1. ordered Hf0.5Zr0.5O2 (Pc, no. 7), Rh_Hf center, net spin moment: 1 μB for charge -4, 0 μB for charge -5, metastable defect configuration for charge -5: HSE06 (remark: it has rearranged away from the named sites; one charge is never the lowest (negative U); such barriers missed their lab check, and real ones can be far lower) classical capture barrier from the configuration-coordinate curves (electron capture at charge -4) 0.09 eV, Marcus capture barrier (electron capture at charge -4) 0.08 eV